When the dissociation of ZrOI₂ into ZrI₂ and O in the gas phase is calculated with r²SCAN-D4//ωB97X-D3(BJ) (remark: not checked against measurements), the ΔE_diss(0 K) is 7.61 eV. We ran r²SCAN-D4//ωB97X-D3(BJ) on the dissociation of AlF₃ into AlF₂ and F in the gas phase (remark: not checked against measurements) and found that its ΔE_diss(0 K) is 6.48 eV. We ran r²SCAN-D4//ωB97X-D3(BJ) on the dissociation of FeBr(CO)₃ into Fe(CO)₃ and Br in the gas phase (remark: not checked against measurements; a ground state's spin is unsure) and found that its ΔE_diss(0 K) is 2.99 eV. When the dissociation of GaHI₂ into GaI₂ and H in the gas phase is calculated with r²SCAN-D4//ωB97X-D3(BJ) (remark: not checked against measurements), the ΔE_diss(0 K) is 2.93 eV.